Computed values

Compound, Symmetry, Functional, Remark, Electron effective mass [electron masses]
tetragonal scandium phosphate, "I-4, #82", r2SCAN meta-GGA, doubtful, 0.68